Simulation summary

We ran HSE on the Zr_Hf–W_Hf center in monoclinic HfO₂ (charge 0, spin 1, about C1 symmetry, nucleus: O with 1 Zr at 2.04 Å, 1 W at 2.05 Å and 1 Hf at 2.11 Å, 2.05 Å from the atom with the most spin) and found that its isotropic ¹⁷O hyperfine coupling a is 2.38 MHz, its axial ¹⁷O hyperfine coupling b (A∥ = a + 2b) is -2.87 MHz, its quadrupole coupling eQVzz/h of ¹⁷O is -2.86 MHz, its field-gradient asymmetry η is 0.26, its net spin on the atom (in its Voronoi cell) is 0.084 electrons and its net s spin on the atom (in its PAW sphere) is -0.001 electrons.
We ran HSE on the Mg_Al–Hf_Al center in corundum (Al₂O₃) (charge +1, spin 1/2, about C1 symmetry, nucleus: O with 3 Al at 1.86 to 1.95 Å and 1 Mg at 2.10 Å, 2.71 Å from the atom with the most spin) and found that its isotropic ¹⁷O hyperfine coupling a is -2.88 MHz, its axial ¹⁷O hyperfine coupling b (A∥ = a + 2b) is -4.00 MHz, its quadrupole coupling eQVzz/h of ¹⁷O is 2.95 MHz, its field-gradient asymmetry η is 0.18, its net spin on the atom (in its Voronoi cell) is 0.021 electrons and its net s spin on the atom (in its PAW sphere) is 0.001 electrons.